At the r2SCAN meta-GGA level, Nb2Ru2BiAs (Pm) shows an average Nb Bader charge of 1.25 e, an average Ru Bader charge of -0.90 e, an average Bi Bader charge of -0.16 e and an average As Bader charge of -0.54 e. At the r2SCAN+rVV10 level, Sc$_5$PTe$_5$ (C2/m) shows an average Sc Bader charge of 1.63 e, an average P Bader charge of -1.95 e and an average Te Bader charge of -1.24 e. At the r2SCAN meta-GGA level, Sc2CoIr (P4/mmm) shows an average Sc Bader charge of 1.53 e, an average Co Bader charge of -1.28 e and an average Ir Bader charge of -1.78 e. At the r2SCAN meta-GGA level, WRh$_6$Zn$_5$ (Cmmm) shows an average W Bader charge of 1.14 e, an average Rh Bader charge of -0.56 e and an average Zn Bader charge of 0.44 e. At the r2SCAN meta-GGA level, Ni$_5$GaAl$_2$ (I4/mmm) shows an average Ni Bader charge of -0.84 e, an average Ga Bader charge of 0.32 e and an average Al Bader charge of 1.94 e. According to r2SCAN meta-GGA, Cs2NaMn(CN)6 (P21/c) has an average Cs Bader charge of 0.91 e, an average Na Bader charge of 0.90 e, an average Mn Bader charge of 1.44 e, an average C Bader charge of 0.76 e and an average N Bader charge of -1.46 e. According to r2SCAN meta-GGA, K$_2$ZnCr$_4$O$_{14}$·2H$_2$O (P-1) has an average K Bader charge of 0.91 e, an average Zn Bader charge of 1.48 e, an average Cr Bader charge of 2.19 e, an average O Bader charge of -0.91 e and an average H Bader charge of 0.63 e. At the r2SCAN+rVV10 level, Cs2B12I12 (R-3) shows an average Cs Bader charge of 0.84 e, an average B Bader charge of 0.18 e and an average I Bader charge of -0.32 e. At the r2SCAN meta-GGA level, Ta$_2$NiRu$_5$B$_2$ (P4/mbm) shows an average Ta Bader charge of 1.49 e, an average Ni Bader charge of 0.00 e, an average Ru Bader charge of -0.47 e and an average B Bader charge of -0.31 e. According to r2SCAN meta-GGA, LaYbZn$_2$ (Fm-3m) has an average La Bader charge of 1.15 e, an average Yb Bader charge of 1.21 e and an average Zn Bader charge of -1.18 e. At the r2SCAN meta-GGA level, La$_2$Pd$_4$InAs$_3$ (P-4m2) shows an average La Bader charge of 1.62 e, an average Pd Bader charge of -0.54 e, an average In Bader charge of 0.45 e and an average As Bader charge of -0.52 e. At the r2SCAN meta-GGA level, TaBe$_3$ (R-3m) shows an average Ta Bader charge of 0.25 e and an average Be Bader charge of -0.08 e.